DFT results

We ran r2SCAN meta-GGA on ZnGa5O8 in F-43m and found that its unscreened Drude plasma frequency ħω_p is 2.99 eV, its lowest plasmon energy is 1.90 eV, its interband threshold energy E_ib is 0.92 eV, its optical transparency window width ΔE above the plasmon is 4.08 eV, its absorptance averaged over the solar spectrum in the opaque limit is 72 % and its visible light transmission (VLT) through a 10 nm film is 94 %.
When cobaltarthurite (CoFe₂(AsO₄)₂(OH)₂·4H₂O) is calculated with r²SCAN+U shifted to the HSE06 gap, the refractive index n (λ → ∞) is 1.77, the electronic contribution to the dielectric constant is 3.13, the 589 nm refractive index is 1.81, the Δn (long-wavelength limit) is 0.016, the double refraction for 589 nm light is 0.021 and the constringence is 21.
We ran r2SCAN meta-GGA on ZrCo₂Cu in P4/mmm and found that its nearest-neighbour bond length d(Co–Cu) is 2.61 angstrom and its nearest-neighbour bond length d(Zr–Co) is 2.61 angstrom.
When Rb₂SrP₄O₁₂ in I4̄ is calculated with r²SCAN shifted to the HSE06 gap, the energy at which direct absorption first reaches 1 per micrometre is 8.37 eV, the computed optical absorption onset relative to E_g is 0.81 eV, the energy at which direct absorption first reaches 10 per micrometre is 9.37 eV, the direct absorption coefficient at 589 nm is 0.00 per μm and the maximum theoretical PV efficiency for a 0.5-micrometer-thick absorber (direct absorption only) is 0.0 %.
When CsLiScBr₅ in C2/c is calculated with r²SCAN+rVV10 shifted to the HSE06 gap, the refractive index at 24° from [001] at a wavelength of 589 nm is 1.85, the index of refraction at 43° to the a-axis for a wavelength of 589 nm is 1.86 and the refractive index along the b axis at 589 nm is 1.86.
We ran r2SCAN meta-GGA on HfTiCoCu in F-43m and found that its real permittivity ε′ at 633 nm is 0.05 and its imaginary dielectric function ε_2(633 nm) is 13.
We ran r2SCAN meta-GGA on CoIn3 in Pnma and found that its E_form is 0.05 eV per atom.
When KHgI3 in Pna21 is calculated with r²SCAN+rVV10, the effective hole mass along the crystallographic c axis is 0.62 m₀, the effective mass of holes in the a direction is 2.5 m₀ and the hole mass along the b-axis is 2.6 m₀.
When MgRh2Zn2Ga2 in R-3m is calculated with r2SCAN meta-GGA, the ρλ figure of merit along the worst transport axis is 16.3 ×10⁻¹⁶ Ω m².
When Pd2PtBi6 in P-31m is calculated with r²SCAN+rVV10, the bulk modulus B is 83 GPa.
When SrYMn₂O₆ in Pmn2₁ is calculated with r²SCAN+U, the total magnetic moment per atom is 0.70 μB/atom.
When ordered Zr₀.₅Ti₀.₅N in R3̄m is calculated with r2SCAN meta-GGA, the imaginary dielectric function ε_2 (interband only) at 0.5 eV is 54, the imaginary dielectric function ε_2 (interband only) at 0.75 eV is 13, the imaginary dielectric function ε_2 (interband only) at 1 eV is 6.0, the imaginary dielectric function ε_2 (interband only) at 1.25 eV is 4.1, the imaginary dielectric function ε_2 (interband only) at 1.5 eV is 3.3 and the imaginary dielectric function ε_2 (interband only) at 2 eV is 2.1.
We ran r²SCAN+rVV10 on C₁₇H₁₅N₂O₂ in Cc and found that its per-atom electron population of the occupied C(2p) states is 2.8, its mean energy of the filled carbon 2p states measured from the valence band edge is -5.90 eV, its per-atom electron population of the occupied H(1s) states is 0.7, its mean energy of the filled hydrogen 1s states measured from the valence band edge is -7.02 eV, its per-atom electron population of the occupied O(2p) states is 4.3 and its mean energy of the filled oxygen 2p states measured from the valence band edge is -4.79 eV.
When Ag₄In₂Ga₅ in Immm is calculated with r2SCAN meta-GGA, the per-atom electron population of the occupied Ga(4s) states is 1.3, the gallium 4s band centre (filled states only, Fermi level at zero) is -6.08 eV, the per-atom electron population of the occupied Ga(4p) states is 2.1 and the gallium 4p band centre (filled states only, Fermi level at zero) is -3.70 eV.
We ran r²SCAN+U on Cs2TlVOF5 in I4mm and found that its vanadium electric field gradient (V_zz) is 1.10 ×10²¹ V/m², its vanadium electric field gradient (EFG) asymmetry parameter is 0.00, its magnitude of the V quadrupole coupling constant is 1.38 MHz, its max. NQR freq. (V) is 0.295 MHz, its oxygen electric field gradient (V_zz) is -1.67 ×10²¹ V/m² and its oxygen electric field gradient (EFG) asymmetry parameter is 0.00.
When FeC6H2O4N2·2H2O in P-1 is calculated with r²SCAN+rVV10, the m_e* (11° from [001]) is 0.49 m₀, the electron m* at 25° relative to [11̄0] is 1.5 m₀ and the m_e* at 15° from the (010) plane normal is 2.9 m₀.
When EuYbCd2Sn2 in P3m1 is calculated with r2SCAN meta-GGA, the computed E_g (with SOC) is 0.00 eV.
When LiMnTiF₆ in P321 is calculated with r²SCAN+U, the bulk modulus B is 82 GPa.
When V12Pt3Al in Pmmm is calculated with r2SCAN meta-GGA, the aluminum electric field gradient (V_zz) is 0.26 ×10²¹ V/m², the aluminum electric field gradient (EFG) asymmetry parameter is 0.12, the magnitude of the Al quadrupole coupling constant is 0.936 MHz and the max. NQR freq. (Al) is 0.280 MHz.
When cryolite-type sodium hexafluoronickelate(III) is calculated with r²SCAN+U, the elastic stiffness C11 is 87.5 GPa, the elastic stiffness C12 is 42.7 GPa, the elastic stiffness C13 is 30.1 GPa, the elastic stiffness C22 is 106 GPa, the elastic stiffness C23 is 32.3 GPa and the elastic stiffness C33 is 92.3 GPa.
When MoNiP in P-62m is calculated with r2SCAN meta-GGA, the wavelength of the dip in reflectivity is 460 nm and the reflectance at the local minimum of the reflection spectrum is 48 %.
We ran r²SCAN+U on Ag₃Ni₃TeO₈ in C2/m and found that its Drude plasma energy ħΩ_p is 1.60 eV, its root-mean-square Fermi velocity is 2.41 ×10⁵ m/s, its resistivity–mean free path product (ρλ) is 47.3 ×10⁻¹⁶ Ω m², its lowest free-carrier plasma energy is 1.52 eV, its largest principal plasma frequency is 1.67 eV and its resistivity–mean free path product along the best axis is 44.0 ×10⁻¹⁶ Ω m².
We ran r²SCAN+U on SrMn(SeO4)2 in R-3 and found that its shear modulus G is 28.6 GPa, its E-modulus is 73.5 GPa, its Poisson's ratio is 0.29, its density ρ is 4.48 g/cm^3, its inverse volume compressibility is 56.0 GPa and its universal anisotropy index (5G_V/G_R + K_V/K_R − 6) is 0.74.
When LiBaLaS₃ in Pnma is calculated with r²SCAN+rVV10, the electron effective mass for density of states calculations is 0.82 m₀, the 300 K effective density of conduction-band states N_C is 1.9e+19 cm⁻³, the energy difference between the first and second conduction bands is 0.40 eV, the hole eff. mass is 1.4 m₀, the m_h* (DOS) is 1.5 m₀ and the valence-band effective DOS at 300 K is 4.8e+19 cm⁻³.